Simulation summary

formula  space group  theory  theoretical direct gap Eg,dir [eV]
LiNbPtHg  F-43m, cubic  LC-ωPBE  5.509
Ba2HfSe4  I4/mmm, tetragonal  DD-RSH-CAM  1.588